First-principles data

Formula  Symmetry  System  Functional  Remark  Result  lab value
(111)-oriented RuSr2H6 surface  #225  thickness t = 13.0 Å  HSE06  -  electron affinity χ 0.73 eV  -
Nb3In  Pm-3n  -  HSE06  -  density of electronic states g(E) within roughly 0.4 eV on either side of the Fermi level 0.992 states/eV per atom  -
(110)-oriented K3BAs2 surface  #15  thickness t = 19.0 Å  LDA  -  valence band maximum below the vacuum level 3.05 eV  -
Pt4Ag4Mn  #8  -  BEEF-vdW  -  density of electronic states g(E) within roughly 0.4 eV on either side of the Fermi level 0.502 states/eV per atom; electron spin polarization in an energy window around EF 2.98 %; maximum local spin moment 3.897 μB  -
GaMnMoC  #164  -  HSE12  -  density of electronic states g(E) within roughly 0.2 eV on either side of the Fermi level 0.248 states/eV per atom; electron spin polarization in an energy window around EF 22.66 %; maximum local spin moment 3.221 μB  -
Ga5Pd  #140  neutral N at an interstitial site, cell size N_atoms = 24  r²SCAN  -  maximum host-atom displacement 0.502 Å  -
ThSi2-type yttrium disilicide  #141  Al dopant on a Si site, substituted fraction x = 1/20  r²SCAN  -  density of electronic states g(E) within roughly 0.4 eV on either side of the Fermi level 0.418 states/eV per atom  -
(11-20)-oriented WNbHfC3 surface  #156  thickness t = 4.7 Å  r²SCAN  -  mean distance to the closest neighbouring atom 2.124 Å; z_max − z_min of the slab's atomic positions 3.204 Å; shortest interatomic contact 2.039 Å  -
V2Ta4C3  #156  neutral vacancy on the C sublattice (site 2 of 3), cell size N_atoms = 36  MS-B86bl  -  density of electronic states g(E) within roughly 0.4 eV on either side of the Fermi level 0.534 states/eV per atom  -
ZnCd3S3Te  #6  -  PET-MAD-S 1.6 (machine-learned potential)  -  V/N 26.0 Å^3/atom  -
Nb8AsP7  #38  Bi dopant on a P site (site 3 of 5), substituted fraction x = 1/14  r²SCAN  -  unit-cell parameter a 3.374 Å; unit cell dimension b 6.789 Å; c 23.18 Å; ⟨d⟩ from the doped site to its 6 NNs 2.727 Å; volume change per atom 2.633 %  -
Ag2HgGeSe2Te2  Fmm2  -  HSE06  -  calculated Eg 0.26 eV  -
PtNi3La2Si3Ge  #115  -  SevenNet-0 (machine-learned potential)  -  ΔE_mix vs. P-4m2 La2Ni3PtGe4 and P-4m2 La2Ni3PtSi4 1.621 meV atom⁻¹  -
Al3Ga3As2Sb4  #6  neutral Ga-on-Sb antisite (site 3 of 4), 24 atoms per supercell, pure elements as reference  PBEsol  -  ΔEf 1.53 eV  -
Ga5CoY  #123  -  LDA  -  density of electronic states g(E) within roughly 0.4 eV on either side of the Fermi level 0.343 states/eV per atom  -
Mg4NbPd5  P4/mmm  (101) surface, 8.7 Å film  PBEsol  -  density of electronic states g(E) within roughly 0.2 eV on either side of the Fermi level 0.484 states/eV per atom  -
Cu2ZrSi2  #139  -  r2SCAN+SOC  -  density of electronic states g(E) within roughly 0.2 eV on either side of the Fermi level 0.243 states/eV per atom  -
Ge2Si  P31m  -  HSE06  -  calculated largest energy gap near the Fermi level 0.954 eV; calculated gap between the highest occupied and lowest unoccupied levels 0.954 eV  -
(010)-oriented SnTa5 surface  #65  thickness t = 13.7 Å  MS-B86bl  -  density of electronic states g(E) within roughly 0.2 eV on either side of the Fermi level 0.968 states/eV per atom  -
(100)-oriented NiPdFe2 surface  #139  thickness t = 7.2 Å  HSE06  doubtful: the cells may be in different spin or electronic states, so their differences needn't come from the stated change  work function φ 4.33 eV  -
SbSeCl  R-3m  sheet, 2 layers  LDA  -  harmonic average of the effective mass of holes over crystal directions 0.959 m_0  -
PtU  #63  -  r²SCAN  doubtful: this method may have relaxed the cell to another structure than the given one  magnetization M 0.61 μB/atom  saturation moment per atom 0.1 μB (CrB type, approximate, magnetization)
FePt3Ni12  Fmmm  Co substituting for Ni (next to 8 Ni and 4 Pt), 1 in 24  PET-OMat-S (machine-learned potential)  -  energy of substitution 0.03 eV  -
WNb3Hf4C6  #1  -  PBEsol  -  V/N 12.9 Å^3/atom  -